Calculations on cobalt incorporated on the hafnium sublattice in monoclinic hafnium oxide (space group P2₁/c) (charge +2, spin 3/2, about C1 symmetry, nucleus: O with 3 Hf at 2.06 to 2.12 Å, 5.2 Å from the atom with the most spin) with r2SCAN on HSE06 geometries (remark: a lower, rearranged state exists; the ground state is unsure; in a test radical the isotropic part was over 25% off the all-electron value) yield a ¹⁷O isotropic hyperfine coupling constant of -6.01 MHz and an anisotropic ¹⁷O hyperfine coupling constant b (A∥ = a + 2b) of -5.84 MHz.

With DFT-r2SCAN, we obtain for In solute at the Σ5(310)[001] STGB in fcc Cu (one solute atom per 0.81 nm²) (remark: not checked against measurements) an E_seg^FS (substitutional site in bulk Cu → as-cleaved surface site, negative = bound) of -1.19 eV.

With HSE06-D3(BJ)//r2SCAN+rVV10, we obtain for the reaction [C4H10O3P]* + Ru(dmbd)(CO)3 → [C4H10O3P]Ru(dmbd)(CO)2* + CO (Ru(dmbd)(CO)3 = tricarbonyl(2,3-dimethylbutadiene)ruthenium) at a full inhibitor layer of butylphosphonic acid (bound by BuPO3H2 + OH* → PC4H10O3* + H2O; 3.4 per nm²), less one molecule per cell, on amorphous SiO2 with 4.1 OH per nm² (1.45 nm² cell) (remark: not checked against measurements; a higher saddle may lie on the way; an unconfirmed saddle; one patch of a glass that a learned potential made; the reference layer relaxed to a lower form; the slab has a lower form) an energy of the transition state with respect to the separated reactants of 0.97 eV and an activation energy Ea referenced to the adsorbed state of 1.81 eV.

Calculations on Si₃Ge:As (P-4m2, [As] = 2.5×10²⁰ cm⁻³, 2.08% of Ge sites) (ordered alloy, periodic array of neutral dopants, at the undoped r2SCAN lattice, no spin-orbit coupling) with TASK on r2SCAN geometries (remark: not checked against measurements) yield an energy of the conduction valley at 0.33 of the way from Γ to Z relative to the band edge (undoped host) of 0.254 eV and a change on doping in the energy of the conduction valley at 0.33 of the way from Γ to Z relative to the band edge of 0.026 eV.

With optB88-vdW//rev-vdW-DF2, we obtain for the reaction CH3C(CH3)N* → CH3C(CH2)N* + H* on Si-terminated hexagonal MoSi2(10-11) (remark: not checked against measurements) a reaction energy with each species adsorbed separately of 0.09 eV.

Calculations on Ce:HfO₂ in the non-polar Pbcn phase, 6.25% Ce on cation sites (clamped to the polar phase's (111) plane at +2% biaxial strain, in its own lowest orientation, one quasi-random Hf30Ce2O64 cell) with DFT-PBEsol (remark: not checked against measurements) yield a pseudocubic lattice parameter, shortest axis of 5.030 Å, a pseudocubic lattice parameter bpc, with apc ≤ bpc ≤ cpc of 5.210 Å and a long-axis lattice parameter of the pseudocubic cell of 5.532 Å.

Calculations on the reaction [C5H7O2]* + AlMe2(OiPr) → Me* + [C5H7O2]AlMe(OiPr)* (AlMe2(OiPr) = isopropoxodimethylaluminium) at a full inhibitor layer of acetylacetone (enol) (bound by Hacac + OH* → C5H7O2* + H2O; 3.6 per nm²), less one molecule per cell, on amorphous Al2O3 with 7.2 OH per nm² (1.11 nm² cell) with HSE06-D3(BJ)//r2SCAN+rVV10 (remark: not checked against measurements; one patch of a glass that a learned potential made; the slab has a lower form) yield an E(adsorbed products) − E(separated reactants) of -0.87 eV.

With LAK on r2SCAN geometries, we obtain for a Ga atom (neighbours O at 1.80, 1.85 and 1.90 Å; H at 1.58 Å; nearest metal Ga at 3.08 Å; 1.58 Å from the defect) at an O vacancy holding one H (charge +1; as H on metal; the missing O was bonded to 3 Ga; nearest metals Ga at 1.8 Å, Ga at 2.0 Å, Ga at 2.0 Å, Zn at 3.2 Å and Ga at 3.4 Å) in amorphous Ga-Zn oxide (Ga:Zn = 5:1) (remark: such values missed their lab check; a learned potential made the glass; includes a lasting rearrangement of the glass) a nuclear quadrupole coupling constant C_Q of ⁷¹Ga of -21.9 MHz and a quadrupolar asymmetry of 0.47.

Calculations on the gas-phase reaction MoCl4 + H2 → MoHCl3 + HCl with ωB97M(2)//PBE0-D3(BJ) (remark: not checked against measurements; oxidative addition wasn't searched) yield a one-step enthalpic barrier at 298 K, measured from the isolated reactants of 131.1 kJ mol⁻¹.

Calculations on pseudomorphic Ag on monolayer WSe2 (3 monolayers) with r2SCAN+rVV10 yield a work function (WF) of 3.90 eV, a d_min(first layer–Se_sub) of 2.69 Å, an average Bader charge of the first-layer atoms of 0.03 e, a size of the outermost atomic layer's Hirshfeld spin moment, per atom of 0.00 Bohr magnetons and a top-layer d-band center, εd − EF of -4.20 eV.

With DFT-PBEsol, we obtain for interstitial H in a stack of amorphous HfO2 and amorphous SiO2 between TiN(001) electrodes with 1.7 more O per nm² (3.2 Å inside the electrode from interface 1 (with the amorphous HfO2), 8.6×10¹³ per cm²) (remark: one site in one model; not checked against measurements) a formation energy at the metal gate Fermi level, chemical potential from H₂ molecules of 2.09 eV.

With LAK on r2SCAN geometries, we obtain for an O atom (neighbours Ga at 1.82 Å (which has 3 O), In at 2.12 Å (5 O), In at 2.43 Å (6 O); 3.49 Å from the defect) at an O vacancy holding one H (charge 0; as H on metal; the missing O was bonded to 2 In, 1 Ga and 1 Zn; nearest metals Zn at 1.9 Å, Ga at 1.9 Å, In at 2.0 Å, In at 2.4 Å and Zn at 3.2 Å) in a-InGaZnO₄ cooled at a rate of 3 × 10¹² K/s (remark: not checked against measurements; a learned potential made the glass; it may ionize in a larger cell; this form is never the stable one in HSE06) a Fermi contact coupling A_iso of ¹⁷O of -46.7 MHz, a principal value of A(¹⁷O) with the smallest magnitude of -31.1 MHz, an oxygen-17 principal hyperfine parameter A of intermediate magnitude of -31.6 MHz and a ¹⁷O hyperfine coupling Azz (largest-magnitude principal value) of -77.4 MHz.